DFT results

| formula | space group | theory | volume [Å³ per atom] |
|---|---|---|---|
| Sr3CoN3 | No. 176 | r²SCAN | 18.9 |
| cesium scandium double molybdate | No. 164 | r²SCAN | 19.9 |
| BiSc3Te2 | No. 71 | r2SCAN+D4 | 25.7 |
| YTlSn | No. 141 | r2SCAN+rVV10 | 25.9 |